Within Stillinger-Weber (force field), Cd₃SSeTe in Cm, #8 (Cm order with 57% unlike pairs) is found to have an energy relative to the Cm order with 71% unlike pairs of 1.136 meV/atom. Within PBE, CdHgZnTe3 in Cc is found to have an energy relative to the Cm order with 71% unlike pairs of -0.096 meV/atom.